DFT results

| formula | symmetry | functional | remark | result |
|---|---|---|---|---|
| Ti2Pt2GePb | R3m, No. 160 | rev-vdW-DF2 | - | directional harmonic mean hole mass ⟨1/m_h*⟩⁻¹ 0.699 m_0 |
| Al4PAs2Sb | R3m, No. 160 | MS0 | - | directional harmonic mean hole mass ⟨1/m_h*⟩⁻¹ 0.297 m_0 |
| Mg5HgS4Te2 | R3, No. 146 | v2-sregTM | - | directional harmonic mean hole mass ⟨1/m_h*⟩⁻¹ 0.876 m_0 |
| sodium hexafluorobismuthate | R-3, No. 148 | PBEsol+D3(BJ) | doubtful | directional harmonic mean hole mass ⟨1/m_h*⟩⁻¹ 7.772 m_0 |
| AlInSSe2 | Cc | r2SCAN | doubtful | directional harmonic mean hole mass ⟨1/m_h*⟩⁻¹ 0.841 m_0 |
| LiCsO | P4/nmm, No. 129 | HSE06 | doubtful | directional harmonic mean hole mass ⟨1/m_h*⟩⁻¹ 1.966 m_0 |
| MgBaNF | P4/nmm, No. 129 | r2SCAN | doubtful | directional harmonic mean hole mass ⟨1/m_h*⟩⁻¹ 1.847 m_0 |
| Mg2SiGeN4 | Pc, No. 7 | r2SCAN | - | directional harmonic mean hole mass ⟨1/m_h*⟩⁻¹ 1.667 m_0; largest normal-mode wavenumber at the simulation cell's Brillouin-zone center 894.1 cm^-1; excess enthalpy over a mechanical mixture of Pna21 MgSiN2 and Pna21 MgGeN2 2.766 meV/atom |
| ThMgI6 | P-31m, No. 162 | BEEF-vdW | - | directional harmonic mean hole mass ⟨1/m_h*⟩⁻¹ 1.736 m_0; G_H 4.09 GPa; VRH Young's modulus 10.35 GPa; elastic stiffness coefficient c11 10.83 GPa; elastic stiffness coefficient c12 3.10 GPa; elastic stiffness coefficient c13 2.37 GPa |
| ZnSr2O2Br2 | C2/m, No. 12 | PBEsol | doubtful: two programs disagree under PBEsol | directional harmonic mean hole mass ⟨1/m_h*⟩⁻¹ 1.708 m_0 |
| KRb2CsH4 | Cmmm, No. 65 | HSEsol | - | directional harmonic mean hole mass ⟨1/m_h*⟩⁻¹ 0.832 m_0; largest normal-mode wavenumber at the simulation cell's Brillouin-zone center 755.4 cm^-1; excess enthalpy over a mechanical mixture of Cmmm Rb3KH4 and Cmmm Cs3KH4 0.756 meV/atom |
| AlZn2AgSe2S2 | Fmm2, No. 42 | LDA | doubtful | directional harmonic mean hole mass ⟨1/m_h*⟩⁻¹ 0.790 m_0 |
| Mg2SnNa2Te4 | C2/m, No. 12 | PBEsol | doubtful | directional harmonic mean hole mass ⟨1/m_h*⟩⁻¹ 0.368 m_0 |
| calcium metatantalate | C2/m, No. 12 | r2SCAN | doubtful | directional harmonic mean hole mass ⟨1/m_h*⟩⁻¹ 1.424 m_0 |
| NaLi3Be2Te4 | Cm | PBEsol | - | directional harmonic mean hole mass ⟨1/m_h*⟩⁻¹ 0.440 m_0; G_H 11.94 GPa; VRH Young's modulus 31.33 GPa; largest normal-mode wavenumber at the simulation cell's Brillouin-zone center 446.6 cm^-1; VRH Poisson's ratio 0.312; longitudinal wave velocity of the polycrystalline aggregate 3.206 km/s |
| Sn3MgO4 | Pmm2, No. 25 | r2SCAN | - | directional harmonic mean hole mass ⟨1/m_h*⟩⁻¹ 0.585 m_0 |